a-GaZnO (Ga:Zn = 5:1), O atom (bonded to 3 Ga; 2.72 Å from the defect) at an O vacancy holding two H (charge 0; as two H on metals; the missing O was bonded to 3 Ga; nearest metals Ga at 1.9 Å, Ga at 2.1 Å, Ga at 2.6 Å, Ga at 3.0 Å and Ga at 3.4 Å)
functional: HSE06 on r²SCAN geometries
remark: such values missed their lab check; a learned potential made the glass
¹⁷O C_Q: 6.62 MHz

a-InGaO (In:Ga = 1:1), O atom (neighbours Ga at 1.86 Å (which has 4 O), In at 2.12 Å (5 O), In at 2.14 Å (5 O); 2.19 Å from the defect) at an O vacancy (charge +2; the missing O was bonded to 1 In and 2 Ga; nearest metals Ga at 1.8 Å, Ga at 2.3 Å, In at 2.5 Å, In at 3.1 Å and In at 3.4 Å)
functional: LAK on r²SCAN geometries
remark: such values missed their lab check; a learned potential made the glass
¹⁷O C_Q: 4.90 MHz
η (EFG): 0.57